{"compound": "Ta2PtSe7", "space_group": "C2/m", "method": "r2SCAN+rVV10", "average volume per atom [Å³ per atom]": 22.4}
{"compound": "CuMgSi2As4", "space_group": "I-4", "method": "r2SCAN", "elastic stiffness C16 [GPa]": -2.0}
{"compound": "Mn6CrP4", "space_group": "P-6m2", "method": "r2SCAN", "μ_Cr [μB]": 3.25}
{"compound": "Al2Ir2Y", "space_group": "I4/mmm", "method": "r2SCAN", "L* (CIELAB colour)": 80, "CIELAB a*": -1, "color parameter b*": 3, "metric chroma C*ab": 3}
{"compound": "HgCuAgF6", "space_group": "P42nm", "method": "r2SCAN shifted to the HSE06 gap", "ordinary refractive index at 589 nm": 0.98, "real part of the refractive index for E ∥ c at 589 nm": 1.22}
{"compound": "NbTa2Si6", "space_group": "C222", "method": "r2SCAN", "tantalum electric field gradient (Vzz) [×10²¹ V/m²]": 6.77, "electric field gradient asymmetry η at the tantalum nucleus": 0.84, "Ta quadrupolar coupling magnitude [MHz]": 519, "position of the highest-frequency peak in the tantalum NQR spectrum [MHz]": 103, "niobium electric field gradient (Vzz) [×10²¹ V/m²]": -2.64, "electric field gradient asymmetry η at the niobium nucleus": 0.89}
{"compound": "In6AgSc5", "space_group": "Immm", "method": "r2SCAN", "elastic stiffness C44 [GPa]": 48.5, "elastic stiffness C55 [GPa]": 34.7, "elastic stiffness C66 [GPa]": 47.7}
{"compound": "NpCoCs2O6", "space_group": "I4/mmm", "method": "r2SCAN+U", "formation energy from the elements [eV/atom]": -2.12}
{"compound": "AlMnMg14", "space_group": "P-6m2", "method": "r2SCAN", "formation energy from the elements [eV/atom]": 0.03}
{"compound": "C30H32N6NiO4P2S4", "space_group": "P-1", "method": "r2SCAN+rVV10", "mean atoms-in-molecules (AIM) basin volume for N [Å3]": 14.0, "mean atoms-in-molecules (AIM) basin volume for H [Å3]": 6.5, "mean atoms-in-molecules (AIM) basin volume for Ni [Å3]": 10.2, "mean atoms-in-molecules (AIM) basin volume for C [Å3]": 10.0, "mean atoms-in-molecules (AIM) basin volume for P [Å3]": 6.5, "mean atoms-in-molecules (AIM) basin volume for O [Å3]": 14.9}
{"compound": "Ni12Ti3Si", "space_group": "P4/mmm", "method": "r2SCAN", "absorption cross section per unit volume of a small sphere in water from 400 to 700 nm [μm²/μm³]": 8.8, "absorption cross section per unit volume of a small sphere in water from 700 to 1350 nm [μm²/μm³]": 2.1}
{"compound": "MoVNbTa", "space_group": "Imm2", "method": "r2SCAN", "electron occupation of the 5d subshell per tantalum atom": 3.9, "barycentre of the filled part of the Ta 5d band referenced to the Fermi energy [eV]": -2.03, "electron occupation of the 4d subshell per niobium atom": 4.3, "barycentre of the filled part of the Nb 4d band referenced to the Fermi energy [eV]": -1.93, "electron occupation of the 3d subshell per vanadium atom": 3.8, "barycentre of the filled part of the V 3d band referenced to the Fermi energy [eV]": -1.34}
{"compound": "BiCsSe2", "space_group": "R3m", "method": "r2SCAN+rVV10", "minimum Bi–Se interatomic distance [Å]": 2.97, "minimum Cs–Se interatomic distance [Å]": 3.55}
{"compound": "Al3AgCa3Ge2", "space_group": "P-62m", "method": "r2SCAN", "orbital-resolved DOS at EF for Ca 3d (eV⁻¹ per Ca atom)": 0.10, "orbital-resolved DOS at EF for Ag 4d (eV⁻¹ per Ag atom)": 0.054, "orbital-resolved DOS at EF for Al 3p (eV⁻¹ per Al atom)": 0.14, "orbital-resolved DOS at EF for Ge 4s (eV⁻¹ per Ge atom)": 0.036, "orbital-resolved DOS at EF for Ge 4p (eV⁻¹ per Ge atom)": 0.14}
{"compound": "FeMg4O5", "space_group": "P-1", "method": "r2SCAN", "average iron spin moment with its induced spin polarisation included [μB]": 3.95}
{"compound": "Y2H2Br3Cl", "space_group": "P3m1", "method": "r2SCAN+rVV10", "VBM-referenced center of mass of the occupied Cl 3p partial DOS [eV]": -2.80}
{"compound": "Zn6CuV", "space_group": "Amm2", "method": "r2SCAN", "Cu quadrupolar coupling magnitude [MHz]": 7.21, "position of the highest-frequency peak in the copper NQR spectrum [MHz]": 3.79}
{"compound": "NiBaB2O5", "space_group": "P1", "method": "r2SCAN+U", "shear modulus G [GPa]": 25.5, "Young's modulus (Y) [GPa]": 66.7, "Poisson ratio": 0.31, "density ρ [g cm⁻³]": 4.21, "bulk modulus [GPa]": 50.7, "Ranganathan–Ostoja-Starzewski anisotropy index": 2.5}
{"compound": "Hf2TiIrAu2Al3", "space_group": "Amm2", "method": "r2SCAN", "density of states at the Fermi energy [per eV per atom]": 0.49}
{"compound": "MnNaKCl4", "space_group": "P21/m", "method": "r2SCAN+U+rVV10", "hole mass along the b-axis [m_e]": 0.79}
{"compound": "AuSbTeO6", "space_group": "P-31c", "method": "r2SCAN", "average volume per atom [Å³ per atom]": 13.9}
{"compound": "PdNi3La2Si4", "space_group": "P-4m2", "method": "r2SCAN", "shear modulus G [GPa]": 62.8, "Young's modulus (Y) [GPa]": 162, "Poisson ratio": 0.29, "density ρ [g cm⁻³]": 6.73, "bulk modulus [GPa]": 129, "Ranganathan–Ostoja-Starzewski anisotropy index": 0.74}
{"compound": "TiMoP2", "space_group": "Imm2", "method": "r2SCAN", "imaginary part of the interband dielectric function at 0.5 eV": 45, "imaginary part of the interband dielectric function at 0.75 eV": 30, "imaginary part of the interband dielectric function at 1 eV": 26, "imaginary part of the interband dielectric function at 1.25 eV": 19, "imaginary part of the interband dielectric function at 1.5 eV": 19, "imaginary part of the interband dielectric function at 2 eV": 27}
{"compound": "trirutile WNbLiO6", "method": "r2SCAN shifted to the HSE06 gap", "photon energy hν at the 1 per micron onset of direct absorption [eV]": 4.34, "theoretical onset energy in excess of the band gap Eg [eV]": 0.44, "photon energy hν at the 10 per micron onset of direct absorption [eV]": 4.64, "linear absorption coefficient (direct transitions, 589 nm) [per μm]": 0.00, "ideal solar conversion efficiency of a 0.5 micron thick PV cell without phonon-assisted absorption [%]": 0.0}